Crystal  Space group  Case  Method  Energy relative to the unstrained structure [meV atom⁻¹]  Mean in-plane normal stress in the tension-positive convention [GPa]
Ba₂ZrSi₂O₈  P4bm  (001)-plane biaxial strain: -1.5%  PET-MAD-S 1.6 (machine-learned potential)  4.174  -2.903